Computed values

gaseous WCp(NO)⁺ (cation of: (cyclopentadienyl)(nitrosyl)tungsten) was studied in ωB97M-V//ωB97X-D3(BJ) (remark: spin-contaminated), where its GS spin multiplicity equals 2. gaseous WHCl3 was studied in ωB97M-V//PBE0-D3(BJ), where its multiplicity of the most stable spin state equals 3. gaseous Sn(NMe2)3 was studied in ωB97M-V//PBE0-D3(BJ), where its multiplicity of the most stable spin state equals 2. gaseous Re(NH2)⁺ (cation of: amidorhenium) was studied in ωB97M-V//ωB97X-D3(BJ), where its GS spin multiplicity equals 6.